Simulation summary

InCl3 adsorbed on the α-quartz SiO2 (0001) surface (9.7 geminal silanols nm⁻²), undissociated, 0.70 molecules/nm² by RPBE-D3//r²SCAN+rVV10 (remark: the same calculation in r2SCAN+rVV10 missed its lab check; counts from the monomer, though the vapour can be largely dimers) → adsorption energy (negative if bound) -0.90 eV
Mo(CO)6 adsorbed on Si(111), with one H on each top Si atom, coverage 0.87 per nm², intact by RPA+rSE@PBEsol//r²SCAN+rVV10 (remark: not checked against measurements) → adsorption energy (negative if bound) -0.29 eV